r²SCAN with independent particles and HSE06's gap, where absorption reaches 1 per μm run on 2H-GaAs, gap: HSE06, wavelength: 589, thickness: 500 finished: absorption onset (α = 1 μm⁻¹) = 1.48 eV